Simulation summary

With r2SCAN+rVV10, we obtain for GeAs (germanium monoarsenide) (R-3m) an As NQCC (absolute value) of 76.7 MHz and an As NQR frequency ν_NQR (highest line) of 38.4 MHz.